Computed values

trigonal Sn3SrBa2O9 in #164
functional: PBE+D3(BJ)
energy of mixing from BaSnO3 and SrSnO3 in the Pm-3m structure: 2.155 meV/atom